Simulation summary

Si₃N₄ with an overlayer of SiO₂, interstitial Si (charge 0; 6.6 Å into the amorphous Si3N4 from the interface; nearest its centre are Si at 0.0 Å, N at 1.8 Å and N at 1.8 Å) in a stack | PBEsol on HSE06 geometries (remark: atoms' shifts narrowly missed their lab check; one small model of the interface; includes a wider rearrangement of the stack; a bond of the stack has broken) | initial-state Si 2p binding-energy shift caused by the defect (one atom 3.1 Å from the defect's centre): -0.28 eV | initial-state N 1s binding-energy shift caused by the defect (one atom 3.2 Å from the defect's centre): -0.61 eV | initial-state N 1s binding-energy shift caused by the defect (one atom 3.3 Å from the defect's centre): -0.21 eV
SiO₂-on-silicon system with (001) substrate orientation, P on Si's site with added H (charge +2; 2.7 Å into the Si from the interface; nearest its centre are H at 2.0 Å, P at 2.0 Å and Si at 2.0 Å) in a stack | PBEsol on HSE06 geometries (remark: atoms' shifts narrowly missed their lab check; one small model of the interface) | initial-state Si 2p binding-energy shift caused by the defect (one atom 3.1 Å from the defect's centre): 1.13 eV | initial-state Si 2p binding-energy shift caused by the defect (one atom 3.2 Å from the defect's centre): 0.75 eV | initial-state O 1s binding-energy shift caused by the defect (one atom 3.5 Å from the defect's centre): 1.18 eV | initial-state Si 2p binding-energy shift caused by the defect (one atom 3.6 Å from the defect's centre): 0.66 eV | initial-state Si 2p binding-energy shift caused by the defect (one atom 3.7 Å from the defect's centre): 0.85 eV | initial-state Si 2p binding-energy shift caused by the defect (one atom 4.1 Å from the defect's centre): 0.69 eV